{"compound": "O_i in a-In-Ga-Zn-O (In:Ga:Zn = 2:1:2)", "system": "at a site where it rests at charge 0 as a peroxide ion, with O bonded to Zn at 1.99 Å, Zn at 2.05 Å, and O bonded to Ga at 2.10 Å, In at 2.24 Å, Zn at 2.25 Å", "method": "HSE06 (relaxed in HSE06)", "remark": "a learned potential made the glass; not checked against measurements, and a related check on crystals missed; one site in one model", "(-2/-1) thermodynamic transition level below the conduction band edge [eV]": 1.32, "(-2/0) thermodynamic transition level above the valence band edge [eV]": 1.39, "(-2/-1) thermodynamic transition level above the valence band edge [eV]": 0.95}
{"compound": "interstitial O in amorphous Ga-Zn oxide (Ga:Zn = 1:2)", "system": "at a site where it rests at charge 0 as a peroxide ion, with O bonded to Zn at 1.96 Å, Ga at 1.98 Å, and O bonded to Ga at 1.89 Å, Zn at 2.08 Å", "method": "DD-PBE0", "remark": "a learned potential made the glass; not checked against measurements, and a related check on crystals missed; a single hole may be bound too weakly; one site in one model", "(-1/0) thermodynamic transition level below the conduction band edge [eV]": 1.93, "(-2/-1) thermodynamic transition level below the conduction band edge [eV]": 2.44, "(-1/0) thermodynamic transition level above the valence band edge [eV]": 2.06, "(-2/-1) thermodynamic transition level above the valence band edge [eV]": 1.55}